DFT (PBEsol) run on Sc2InSb (R-3m) finished: lowest optical phonon at the zone centre (negative if imaginary) = 94.69 cm⁻¹
DFT (r2SCAN) run on CrNb₂CN₂ (Immm), (010) biaxial strain, ε = -3% finished: longest distance from Nb to its first shell of neighbours = 2.227 Å, strain normal to the (010) plane = 1.373 %